Relaxed structures from a DFT study of Cu substituting for Sc at the coincidence interface of Al3Sc(111) with Ti(0001)

They can include metastable forms and reference structures, such as a clean host or a free molecule. Learned potentials proposed many of the starting structures, and made any amorphous part.

A periodic cell (Al54CuSc17Ti48), relaxed in r2SCAN with the first 24 atoms held:
120
Lattice="8.6688 5.0049 0 -8.6688 5.0049 0 -2.8896 1.6683 23.6332" pbc="T T T"
Ti -2.883 1.686 19.965
Ti -1.45 4.169 19.965
Ti -8.686 6.691 19.965
Ti -5.773 6.691 19.965
Ti -2.906 6.691 19.965
Ti 0.006 6.691 19.965
Ti 2.873 6.691 19.965
Ti -4.34 9.174 19.965
Ti 1.44 9.174 19.965
Ti -4.34 4.182 20.167
Ti 1.44 4.182 20.167
Ti -1.45 9.187 20.167
Al -2.848 3.321 22.355
Al -0.052 3.321 22.355
Al -10.119 5.904 22.355
Al -4.34 5.904 22.355
Al 1.44 5.904 22.355
Al -5.738 8.326 22.355
Al -2.941 8.326 22.355
Al 0.041 8.326 22.355
Al 2.838 8.326 22.355
Sc -7.229 5.851 22.47
Sc -1.45 5.851 22.47
Sc 4.329 5.851 22.47
Al 1.439 2.492 1.122
Al -8.657 5.026 1.123
Al -5.801 5.026 1.12
Al -2.878 5.025 1.123
Al -0.022 5.025 1.122
Al 2.9 5.025 1.121
Al 5.757 5.026 1.123
Al -1.449 7.497 1.119
Sc 1.44 7.518 1.15
Al 4.33 7.497 1.121
Sc -1.45 2.513 1.167
Sc -4.34 7.518 1.15
Al -1.449 0.848 3.529
Al -5.787 3.343 3.516
Al -2.892 3.346 3.529
Al -0.006 3.347 3.53
Al 2.889 3.342 3.517
Sc -7.226 5.849 3.488
Sc 4.327 5.849 3.487
Al -4.336 5.856 3.516
Sc -1.449 5.852 3.487
Al 1.438 5.855 3.515
Al -2.9 8.352 3.517
Al 0.001 8.352 3.516
Al -2.847 1.706 5.923
Al -0.049 1.708 5.924
Al -1.448 4.129 5.921
Al -7.24 4.187 5.877
Sc -4.365 4.197 5.884
Sc 1.47 4.198 5.883
Al 4.344 4.185 5.876
Al -5.792 6.694 5.877
Al -2.896 6.671 5.877
Al -0.001 6.671 5.876
Al 2.897 6.692 5.877
Sc -1.447 9.157 5.884
Al -2.862 4.934 8.25
Al -8.727 5.082 8.25
Al 5.834 5.083 8.25
Sc -4.337 7.52 8.233
Sc 1.443 7.519 8.232
Al -4.25 2.532 8.251
Al 1.357 2.532 8.251
Al -0.031 4.934 8.251
Al -5.752 5 8.256
Al 2.859 5.001 8.256
Al -1.447 7.555 8.257
Cu -1.442 2.51 8.796
Sc -7.189 5.83 10.541
Sc 4.296 5.829 10.542
Sc -1.446 5.893 10.54
Al -5.72 3.366 10.638
Al 2.828 3.366 10.638
Al -4.322 5.789 10.638
Al 1.429 5.79 10.638
Al -2.844 8.396 10.639
Al -0.048 8.395 10.639
Al -2.934 3.371 10.693
Al 0.043 3.372 10.694
Al 7.222 5.799 10.696
Ti -4.337 7.517 12.827
Ti 1.443 7.516 12.827
Ti -1.447 2.511 12.864
Ti -5.754 4.998 13.031
Ti 2.861 4.999 13.031
Ti -1.446 7.548 13.03
Ti -4.336 2.518 13.055
Ti -8.674 5.012 13.057
Ti -2.894 5.013 13.056
Ti 0.001 5.013 13.056
Ti -7.225 7.522 13.055
Ti -2.888 10.017 13.056
Ti -2.869 1.694 15.28
Ti -1.446 4.155 15.28
Ti -8.694 6.7 15.28
Ti -5.752 6.693 15.261
Ti -2.913 6.708 15.26
Ti 0.019 6.707 15.261
Ti 2.858 6.694 15.26
Ti -4.344 9.157 15.261
Ti 1.452 9.157 15.261
Ti -4.337 4.185 15.381
Ti 1.444 4.184 15.381
Ti -1.446 9.187 15.38
Ti -1.45 2.511 17.634
Ti -4.339 7.516 17.629
Ti 1.44 7.516 17.629
Ti -4.341 2.543 17.746
Ti -5.761 5.001 17.743
Ti -2.92 5.001 17.746
Ti 0.022 5 17.747
Ti 2.863 5.001 17.742
Ti -7.228 7.547 17.747
Ti -1.45 7.544 17.742
Ti -2.869 10.002 17.747
Ti -0.029 10.003 17.746

A periodic cell (Al54CuSc17Ti48), relaxed in r2SCAN with the first 24 atoms held:
120
Lattice="8.6688 5.0049 0 -8.6688 5.0049 0 -2.8896 1.6683 23.6332" pbc="T T T"
Ti -2.883 1.686 19.965
Ti -1.45 4.169 19.965
Ti -8.686 6.691 19.965
Ti -5.773 6.691 19.965
Ti -2.906 6.691 19.965
Ti 0.006 6.691 19.965
Ti 2.873 6.691 19.965
Ti -4.34 9.174 19.965
Ti 1.44 9.174 19.965
Ti -4.34 4.182 20.167
Ti 1.44 4.182 20.167
Ti -1.45 9.187 20.167
Al -2.848 3.321 22.355
Al -0.052 3.321 22.355
Al -10.119 5.904 22.355
Al -4.34 5.904 22.355
Al 1.44 5.904 22.355
Al -5.738 8.326 22.355
Al -2.941 8.326 22.355
Al 0.041 8.326 22.355
Al 2.838 8.326 22.355
Sc -7.229 5.851 22.47
Sc -1.45 5.851 22.47
Sc 4.329 5.851 22.47
Al 1.44 2.494 1.132
Al -8.659 5.025 1.133
Al -5.8 5.025 1.132
Al -2.879 5.025 1.13
Al -0.021 5.026 1.129
Al 2.901 5.025 1.129
Al 5.758 5.027 1.128
Al -1.449 7.498 1.128
Al 4.329 7.497 1.128
Sc -1.45 2.513 1.154
Sc -4.339 7.518 1.154
Sc 1.44 7.518 1.154
Al -1.449 0.848 3.529
Al -5.785 3.346 3.53
Al -2.892 3.346 3.525
Al -0.006 3.348 3.529
Al 2.888 3.347 3.529
Sc -7.228 5.851 3.528
Al -4.338 5.853 3.529
Sc -1.449 5.851 3.504
Al 1.44 5.854 3.524
Sc 4.331 5.85 3.503
Al -2.896 8.351 3.525
Al -0.002 8.351 3.529
Al -2.892 1.684 5.883
Al -0.005 1.681 5.913
Al -7.227 4.18 5.913
Sc -4.344 4.187 5.92
Al -1.451 4.18 5.884
Sc 1.442 4.174 5.919
Al 4.334 4.18 5.883
Al -5.781 6.686 5.913
Al -2.893 6.689 5.883
Al 0.001 6.684 5.883
Al 2.881 6.684 5.882
Sc -1.442 9.192 5.92
Sc -1.5 2.543 8.233
Sc -4.284 7.548 8.233
Sc 1.443 7.46 8.233
Al -4.368 2.548 8.293
Al -2.937 5.025 8.293
Al 0.012 4.972 8.293
Al 2.873 4.972 8.293
Al 5.822 5.024 8.293
Al -1.417 7.553 8.293
Al 1.443 2.481 8.36
Al -8.643 5.034 8.359
Al -5.81 5.034 8.362
Cu -7.232 5.842 10.548
Sc 4.334 5.849 10.561
Sc -1.446 5.851 10.562
Al -1.365 0.854 10.663
Al 0.033 3.274 10.662
Al 2.852 3.272 10.662
Al -5.827 3.413 10.662
Al -2.999 3.407 10.678
Al 1.443 5.728 10.677
Al -4.419 5.858 10.664
Al -2.784 8.411 10.677
Al 0.044 8.418 10.663
Ti -1.534 2.562 12.886
Ti 1.441 7.416 12.884
Ti -4.251 7.567 12.886
Ti -4.388 2.536 13.045
Ti -8.657 5.022 12.981
Ti -5.799 5.021 12.98
Ti -2.939 5.046 13.046
Ti -0.007 4.958 13.045
Ti 2.892 4.958 13.045
Ti -7.227 7.495 12.975
Ti -1.397 7.541 13.045
Ti -2.848 10.051 13.047
Ti -8.697 6.701 15.203
Ti -5.756 6.7 15.203
Ti 1.442 9.156 15.205
Ti -2.889 1.702 15.284
Ti -1.464 4.168 15.284
Ti 1.442 4.154 15.347
Ti -2.897 6.707 15.283
Ti 0.018 6.677 15.284
Ti 2.865 6.678 15.282
Ti -4.319 9.173 15.284
Ti -4.361 4.198 15.35
Ti -1.423 9.203 15.351
Ti -1.441 2.505 17.634
Ti -4.349 7.51 17.635
Ti 1.439 7.527 17.635
Ti -4.338 2.543 17.741
Ti -5.76 4.999 17.73
Ti -2.92 4.997 17.741
Ti 0.023 4.999 17.741
Ti 2.856 4.999 17.74
Ti -7.23 7.544 17.729
Ti -1.453 7.548 17.741
Ti -2.869 10.001 17.742
Ti -0.029 10.005 17.73

A slab (Al54CuSc17Ti48, net moment 13 μB), relaxed in r2SCAN with the first 24 atoms held:
120
Lattice="8.6688 5.0049 0 -8.6688 5.0049 0 0 0 34.34" pbc="T T F"
Ti -2.883 1.686 13.433
Ti -0.016 1.686 13.433
Ti 2.897 1.686 13.433
Ti -1.449 4.169 13.433
Ti 4.33 4.169 13.433
Ti -2.906 6.691 13.433
Ti 0.007 6.691 13.433
Ti 2.873 6.691 13.433
Ti 1.44 9.174 13.433
Ti -4.339 4.182 13.634
Ti 1.44 4.182 13.634
Ti 7.22 4.182 13.634
Al -1.449 0.899 15.823
Al -2.848 3.321 15.823
Al -0.051 3.321 15.823
Al 2.932 3.321 15.823
Al 5.728 3.321 15.823
Al -4.339 5.904 15.823
Al 1.44 5.904 15.823
Al 0.042 8.326 15.823
Al 2.839 8.326 15.823
Sc 1.44 0.845 15.938
Sc -1.449 5.85 15.938
Sc 4.33 5.85 15.938
Ti -0.008 0.007 6.524
Ti -4.338 2.518 6.523
Ti -1.448 2.513 6.496
Ti 1.441 2.518 6.523
Ti 4.331 2.512 6.496
Ti -5.779 5.013 6.524
Ti -2.898 5.012 6.524
Ti 0 5.013 6.524
Ti 2.882 5.012 6.524
Ti 5.78 5.013 6.524
Ti -1.448 7.523 6.523
Ti 1.441 7.517 6.496
Ti -2.892 1.681 8.725
Ti -0.005 1.68 8.724
Ti 2.887 1.681 8.725
Ti -7.228 4.179 8.725
Ti -1.449 4.178 8.726
Ti 4.33 4.179 8.726
Ti -2.895 6.685 8.724
Ti -0.002 6.686 8.725
Ti 2.884 6.685 8.724
Ti -4.339 4.182 8.77
Ti 1.441 4.182 8.77
Ti 7.22 4.182 8.77
Ti -1.448 2.512 11.128
Ti 4.331 2.512 11.129
Ti 1.441 7.517 11.129
Ti -4.338 2.548 11.215
Ti 1.441 2.548 11.215
Ti -5.752 4.996 11.215
Ti -2.924 4.996 11.215
Ti 0.027 4.997 11.215
Ti 2.855 4.996 11.215
Ti 5.807 4.997 11.215
Ti 8.634 4.997 11.215
Ti -1.448 7.554 11.215
Al -2.878 1.691 18.223
Al -0.021 1.69 18.225
Al 2.902 1.691 18.222
Sc -4.34 4.183 18.248
Al -1.45 4.162 18.222
Sc 1.44 4.182 18.248
Al 4.329 4.161 18.221
Sc 7.219 4.183 18.248
Al -2.912 6.696 18.223
Al 0.011 6.696 18.223
Al 2.867 6.696 18.222
Al 1.439 9.166 18.221
Al -0.008 0.014 20.616
Al -4.343 2.52 20.614
Sc -1.451 2.517 20.602
Al 1.438 2.518 20.616
Sc 4.327 2.517 20.591
Al -5.785 5.019 20.615
Al -2.898 5.02 20.615
Al -0.006 5.02 20.614
Al 2.879 5.019 20.612
Al 5.773 5.018 20.615
Al -1.451 7.526 20.612
Sc 1.438 7.523 20.591
Al -1.454 0.852 22.99
Sc 1.429 0.857 22.986
Al 2.88 3.349 22.973
Al -5.787 3.354 22.97
Al -2.898 3.354 22.983
Al -0.01 3.353 22.989
Al 5.769 3.354 22.969
Al -4.342 5.856 22.973
Sc -1.454 5.854 22.979
Al 1.434 5.858 22.969
Sc 4.326 5.859 22.978
Al -0.006 8.363 22.97
Sc -4.378 4.209 25.302
Sc 1.475 4.212 25.296
Sc -1.454 9.15 25.298
Al 2.842 1.68 25.381
Al -7.249 4.229 25.376
Al -1.446 4.199 25.4
Al 4.343 4.226 25.375
Al -2.878 6.661 25.375
Al -0.029 6.659 25.374
Al 2.918 6.689 25.372
Al 5.761 6.68 25.396
Al -0.031 1.699 25.466
Cu -1.734 2.668 27.447
Al 0.028 0.05 27.74
Al 1.436 2.478 27.743
Sc 4.34 2.527 27.664
Al -0.054 5.001 27.743
Al 5.766 5.082 27.749
Sc 1.44 7.52 27.659
Al -5.82 5.047 27.831
Al -2.866 5.04 27.784
Al 2.925 5.046 27.818
Al -1.445 7.482 27.818
Al 4.325 7.492 27.781

A slab (Al54CuSc17Ti48, net moment 13 μB), relaxed in r2SCAN with the first 24 atoms held:
120
Lattice="8.6688 5.0049 0 -8.6688 5.0049 0 0 0 34.34" pbc="T T F"
Ti -2.883 1.686 13.433
Ti -0.016 1.686 13.433
Ti 2.897 1.686 13.433
Ti -1.449 4.169 13.433
Ti 4.33 4.169 13.433
Ti -2.906 6.691 13.433
Ti 0.007 6.691 13.433
Ti 2.873 6.691 13.433
Ti 1.44 9.174 13.433
Ti -4.339 4.182 13.634
Ti 1.44 4.182 13.634
Ti 7.22 4.182 13.634
Al -1.449 0.899 15.823
Al -2.848 3.321 15.823
Al -0.051 3.321 15.823
Al 2.932 3.321 15.823
Al 5.728 3.321 15.823
Al -4.339 5.904 15.823
Al 1.44 5.904 15.823
Al 0.042 8.326 15.823
Al 2.839 8.326 15.823
Sc 1.44 0.845 15.938
Sc -1.449 5.85 15.938
Sc 4.33 5.85 15.938
Ti -4.339 2.515 6.523
Ti -1.45 2.51 6.495
Ti 1.44 2.515 6.523
Ti 4.33 2.51 6.495
Ti -5.78 5.01 6.524
Ti -2.899 5.009 6.523
Ti -0.001 5.01 6.524
Ti 2.88 5.009 6.523
Ti 5.779 5.01 6.524
Ti 8.66 5.009 6.523
Ti -1.45 7.52 6.523
Ti 1.44 7.514 6.495
Ti -2.893 1.678 8.725
Ti -0.006 1.678 8.724
Ti 2.886 1.678 8.724
Ti -7.229 4.176 8.725
Ti -1.45 4.176 8.725
Ti 4.33 4.176 8.725
Ti -2.896 6.683 8.724
Ti -0.003 6.683 8.724
Ti 2.883 6.683 8.724
Ti -4.339 4.18 8.77
Ti 1.44 4.18 8.77
Ti 7.219 4.18 8.77
Ti -1.449 2.511 11.128
Ti 4.33 2.511 11.128
Ti 1.441 7.516 11.128
Ti -4.338 2.547 11.214
Ti 1.441 2.547 11.214
Ti -5.752 4.995 11.215
Ti -2.924 4.995 11.215
Ti 0.027 4.995 11.215
Ti 2.854 4.995 11.215
Ti 5.806 4.995 11.215
Ti 8.634 4.995 11.215
Ti -1.449 7.553 11.214
Al -2.878 1.69 18.223
Al -0.021 1.69 18.224
Al 2.903 1.69 18.221
Sc -4.339 4.183 18.248
Al -1.45 4.162 18.223
Sc 1.44 4.182 18.247
Al 4.33 4.159 18.22
Sc 7.219 4.183 18.248
Al -2.91 6.695 18.224
Al 0.011 6.695 18.223
Al 2.868 6.694 18.223
Al 1.439 9.164 18.22
Al -0.009 0.01 20.615
Al -4.341 2.518 20.614
Sc -1.451 2.517 20.602
Al 1.439 2.519 20.615
Sc 4.328 2.515 20.591
Al -5.783 5.016 20.612
Al -2.894 5.019 20.615
Al -0.008 5.02 20.615
Al 2.879 5.017 20.611
Al 5.774 5.016 20.614
Al -1.451 7.523 20.614
Sc 1.439 7.52 20.591
Al -1.453 0.848 22.982
Sc 1.436 0.85 22.976
Al -5.786 3.35 22.967
Al -2.895 3.35 22.989
Al -0.008 3.35 22.989
Al 2.883 3.349 22.971
Al 5.773 3.352 22.97
Sc -1.453 5.845 22.991
Al -4.337 5.854 22.973
Al 1.433 5.854 22.971
Sc 4.328 5.855 22.977
Al -0.008 8.357 22.969
Sc -4.38 4.213 25.298
Sc 1.471 4.215 25.298
Sc -1.454 9.159 25.302
Al -2.915 1.685 25.392
Al 0.007 1.684 25.389
Al 2.84 1.685 25.376
Al -7.248 4.225 25.369
Al 4.34 4.225 25.373
Al -2.877 6.667 25.379
Al -0.032 6.664 25.378
Al 2.92 6.692 25.372
Al -1.452 4.161 25.48
Cu -1.449 2.131 27.433
Al -4.29 2.494 27.741
Al 1.38 2.494 27.744
Sc 4.311 2.542 27.663
Al -2.867 5.069 27.743
Al -0.042 5.064 27.739
Sc 1.449 7.546 27.658
Al 0.028 0.031 27.787
Al 5.734 5.036 27.792
Al -5.823 5.064 27.817
Al 2.914 5.064 27.818
Al -1.454 7.505 27.837

A slab (Al54CuSc17Ti48, net moment 11.4 μB), relaxed in r2SCAN with the first 24 atoms held:
120
Lattice="8.6688 5.0049 0 -8.6688 5.0049 0 0 0 34.34" pbc="T T F"
Ti -2.883 1.686 13.433
Ti -0.016 1.686 13.433
Ti 2.897 1.686 13.433
Ti -1.449 4.169 13.433
Ti 4.33 4.169 13.433
Ti -2.906 6.691 13.433
Ti 0.007 6.691 13.433
Ti 2.873 6.691 13.433
Ti 1.44 9.174 13.433
Ti -4.339 4.182 13.634
Ti 1.44 4.182 13.634
Ti 7.22 4.182 13.634
Al -1.449 0.899 15.823
Al -2.848 3.321 15.823
Al -0.051 3.321 15.823
Al 2.932 3.321 15.823
Al 5.728 3.321 15.823
Al -4.339 5.904 15.823
Al 1.44 5.904 15.823
Al 0.042 8.326 15.823
Al 2.839 8.326 15.823
Sc 1.44 0.845 15.938
Sc -1.449 5.85 15.938
Sc 4.33 5.85 15.938
Cu -7.221 5.835 4.693
Ti -1.407 2.491 6.445
Ti 4.288 2.491 6.443
Ti 1.441 7.572 6.438
Ti -4.318 2.531 6.51
Ti -2.896 4.994 6.508
Ti 0.019 5.027 6.51
Ti 2.863 5.026 6.511
Ti 5.778 4.995 6.509
Ti -1.469 7.537 6.511
Ti 1.441 2.536 6.578
Ti -5.763 5.006 6.589
Ti 8.647 5.006 6.585
Ti -2.88 1.673 8.696
Ti -1.436 4.175 8.695
Ti 4.318 4.174 8.695
Ti -2.909 6.678 8.695
Ti -0.002 6.704 8.694
Ti 2.884 6.704 8.693
Ti -0.008 1.686 8.757
Ti 2.89 1.688 8.758
Ti -7.228 4.174 8.759
Ti -4.306 4.167 8.801
Ti 1.44 4.216 8.798
Ti 7.189 4.169 8.8
Ti -1.456 2.517 11.117
Ti 4.338 2.517 11.117
Ti 1.441 7.508 11.117
Ti -4.341 2.548 11.215
Ti 1.441 2.549 11.222
Ti -5.752 4.998 11.222
Ti -2.923 5 11.214
Ti 0.024 4.997 11.214
Ti 2.858 4.996 11.214
Ti 5.806 5 11.215
Ti 8.635 4.998 11.221
Ti -1.446 7.553 11.215
Al -2.877 1.692 18.223
Al -0.022 1.691 18.225
Al 2.902 1.692 18.222
Sc -4.339 4.183 18.249
Al -1.45 4.161 18.222
Sc 1.44 4.183 18.249
Al 4.33 4.161 18.22
Sc 7.219 4.183 18.249
Al -2.911 6.696 18.223
Al 0.013 6.697 18.222
Al 2.868 6.696 18.223
Al 1.439 9.166 18.221
Al -0.009 0.014 20.617
Al -4.34 2.521 20.617
Sc -1.451 2.518 20.595
Al 1.438 2.521 20.617
Sc 4.328 2.517 20.59
Al -5.784 5.019 20.615
Al -2.897 5.018 20.617
Al -0.005 5.019 20.616
Al 2.881 5.019 20.615
Al 5.775 5.02 20.617
Al -1.45 7.526 20.614
Sc 1.439 7.522 20.59
Al -1.452 0.854 22.983
Sc 1.432 0.856 22.986
Al 2.879 3.35 22.97
Al -5.782 3.351 22.966
Al -2.894 3.353 22.983
Al -0.009 3.353 22.982
Al 5.77 3.359 22.968
Al -4.337 5.854 22.969
Sc -1.453 5.851 22.988
Al 1.433 5.855 22.967
Sc 4.332 5.86 22.987
Al -0.005 8.364 22.967
Sc -4.357 4.198 25.298
Sc 1.447 4.199 25.298
Sc 7.214 4.176 25.299
Al 2.85 1.679 25.366
Al -7.241 4.222 25.361
Al 4.331 4.222 25.362
Al -2.88 6.674 25.364
Al -0.03 6.674 25.362
Al 2.908 6.686 25.363
Al -2.874 1.703 25.478
Al -0.036 1.703 25.475
Al -1.454 4.161 25.477
Al 1.469 2.455 27.72
Sc 4.322 2.528 27.657
Al -8.599 5.036 27.716
Al 5.686 5.032 27.719
Al -2.861 5.097 27.721
Al -0.052 5.097 27.717
Sc 1.433 7.533 27.654
Al 4.285 7.46 27.719
Al -5.79 5.029 27.824
Al 2.876 5.03 27.827
Al -1.456 7.536 27.826
